First-principles data

DFT-PBEsol run on Al4TeS3Se2 (space group Cm) finished: E_f = -0.84 eV/atom
TASK run on TaRuCoZn (space group F-43m) finished: N(E) within ~0.2 eV of EF = 0.125 states/eV per atom
hybrid DFT (HSE06) run on Lu2ZrO5, thin film exposing the (001) face, about 11 Å thick (on the ordered crystal's own axes) finished: ionization potential = 5.58 eV
r2SCAN+SOC run on PdSnSe2 (space group R-3m), (11-20) surface, 7.9 Å film finished: surface energy σ = 0.44 J m⁻²
DFT-PBEsol run on Hf3Zr3CN5 (space group Pmm2), O substituting for N (site 3 of 5), 1 in 10 finished: substitutional energy = -1.48 eV
PET-OMat-S (machine-learned potential) run on Pd13Sn2 (space group P-1) finished: bulk modulus B = 153 GPa
DFT-PBEsol run on NbMo6 (space group R-3) finished: bulk modulus B = 266 GPa
r2SCAN+SOC run on HfZr12Al3 (space group P4/mmm), neutral vacant Zr site (site 2 of 5), 32-atom cell, from the pure elements finished: E_f = 1.99 eV